Simulation summary

As2Ba2Mn2Te5Zn4 (101) in #119 by r2SCAN+rVV10 (remark: may be polar) -> surface energy 0.73 J/m2
Ti2MnAl in Fm-3m by r2SCAN meta-GGA -> largest atomic moment 0.85 μB, magnetisation 0.01 T, size of the spin polarisation at Fermi level 18 %
Pa3N4 in I-43d, (321) surface by r2SCAN meta-GGA -> surface energy 1.28 J/m2
silicon tetrafluoride (100) in #217 by r2SCAN meta-GGA -> surface energy 0.06 J/m2
Cs2CaTe2 in Ibam, (211) surface by r2SCAN meta-GGA -> surface energy 0.23 J/m2
AuMgO3Y in #186 by r2SCAN meta-GGA -> volume 14.8 Å³/atom
Dy2Eu3Si3 in #97 by r2SCAN meta-GGA (remark: 4f moments left out) -> largest atomic moment 6.86 μB, magnetisation 0.39 T, size of the spin polarisation at Fermi level 15 %, lead of parallel spins over the best other order -5 meV per magnetic atom
Ta26Ge in Im-3m, no spin by r2SCAN meta-GGA -> density 16.35 g/cm³, cohesive energy 7.81 eV/atom, states at Fermi level 1.181 per eV per atom